With r2SCAN+rVV10, we obtain for BaCuScTe3 (space group Cmcm) a cell volume per atom of 29.0 Å³/atom. Calculations on the (0001) surface of TmPd6Si4 (space group P-6m2) (slab: large) with BEEF-vdW, on RPBE's structures yield an adsorption energy ΔE_O calculated with the BEEF-vdW functional of -1.32 eV. With HSE06 hybrid DFT, we obtain for GeSi2Se6 (space group Fdd2) a calculated Eg (direct) of 2.79 eV and a calculated energy gap including spin-orbit interaction of 2.78 eV. Calculations on GdMnO3 (space group Pnma) (face: (1 0 0), u: Mn 4) with r2SCAN+U with 4 eV on Mn yield an O₂ evolution overvoltage of 0.95 V, a reaction Gibbs energy ΔG of the OH-to-O step of 2.18 eV and a ΔG(*OH) of 0.53 eV. With the study of doping limits (r2SCAN, against HSE06's band edges), we obtain for Sr2(O2)F2 (space group C2/m) an n-type doping limit (E_CBM − EF) of 3.33 eV, a p-type pinning level E_pin − E_VBM of 0.17 eV and a lesser of the p-type doping limit above EV and the n-type doping limit below EC of 0.17 eV. With r2SCAN meta-GGA, we obtain for the (20-3) surface of Ba3Nd4O9 (space group Cc) a surface energy σ of 0.86 J m-2. Calculations on MgHgTe2 (space group R3m) with r2SCAN+rVV10 yield a magnetization M of 0.00 μB per atom. Calculations on YInSe3 (space group R3m) with HSE06 hybrid DFT yield a calculated band-gap energy of 1.49 eV. With r2SCAN+rVV10, we obtain for Y3BiTe2 (space group P-3m1) an elastic shear modulus of 32 GPa and an elastic modulus (E) of 82 GPa. With DFT (PBEsol), we obtain for a Pd6B(13-3) slab (space group C2/c) a work function φ of 5.20 eV. With DD-RSH-CAM, we obtain for Sr3CaN2I2 (space group Cm) a calculated DD-RSH-CAM band gap of 3.47 eV. Calculations on Hf3Te2 (space group P-3m1) with r2SCAN+rVV10 yield a cell volume per atom of 25.4 Å³/atom. With HSE06 hybrid DFT, we obtain for defect chalcopyrite zinc thiogallate (space group I-4) a calculated Eg (direct) of 3.55 eV and a calculated energy gap including spin-orbit interaction of 3.51 eV. Calculations on a neutral O vacancy in TaNbO5 (space group Pnma) (O-rich) with r2SCAN meta-GGA yield a formation energy E_f of 5.14 eV. Calculations on Sr2Ir (space group P-3m1) with optB86b-vdW yield a magnetization M of 0.00 μB per atom. With r2SCAN meta-GGA, we obtain for Ag6SiO4(SO4) (space group I41/amd) an elastic shear modulus of 23 GPa and an elastic modulus (E) of 64 GPa. With r2SCAN meta-GGA, we obtain for the (11-20) surface of SrNi2Pt3 (space group P6/mmm) a work function φ of 4.05 eV. With HSE06 hybrid DFT, we obtain for Rb5NdO4 (space group Pbca) (remark: 4f levels left out) a calculated Eg (direct) of 2.99 eV. Calculations on a HfTa2GeC2(10-12) slab (space group P63/mmc) with r2SCAN meta-GGA yield a work function φ of 3.94 eV. Calculations on MgTi2O4 (space group I41/a) with r2SCAN+U yield a calculated band-gap energy of 0.96 eV. Calculations on Nb2Te2S (space group P21/m) with r2SCAN+rVV10 yield an elastic shear modulus of 23 GPa and an elastic modulus (E) of 57 GPa. Calculations on a MnP-type iridium monosilicide(111) slab with DFT-LDA yield a surface energy σ of 2.28 J m-2. With r2SCAN meta-GGA, we obtain for Ru3Rh4 (space group I4/mmm) an average vacancy-set energy of 2.10 eV. Calculations on Ca2RhZn6 (space group R-3m) with r2SCAN meta-GGA yield an elastic shear modulus of 32 GPa and an elastic modulus (E) of 84 GPa.